Simulation summary

crystal	space group	functional	result
CuFeO₄Pb₂	No. 15	r²SCAN	largest site-resolved magnetic moment 3.82 μ_B; saturation magnetization 0.00 T; lowest energy among non-FM spin configurations, referenced to FM -170 meV per magnetic atom
Co₂PdPt₂	No. 92	r²SCAN	largest site-resolved magnetic moment 2.22 μ_B; saturation magnetization 0.91 T; abs(P(EF)) 69 %; lowest energy among non-FM spin configurations, referenced to FM 136 meV per magnetic atom
Fe4V3O12	P1	r²SCAN+U	largest site-resolved magnetic moment 3.91 μ_B; saturation magnetization 1.00 T; lowest energy among non-FM spin configurations, referenced to FM -56.9 meV per magnetic atom
Gd₄In₂O₉	No. 12	r²SCAN	largest site-resolved magnetic moment 6.86 μ_B; saturation magnetization 0.00 T; lowest energy among non-FM spin configurations, referenced to FM -3 meV per magnetic atom